BN (space group F-43m), N self-interstitial (N_i), +1 charge state, S = 1, approximate D2d symmetry by r2SCAN on HSE06 geometries → spin population summed over all B atoms 0.19 electrons, spin population summed over all N atoms 1.81 electrons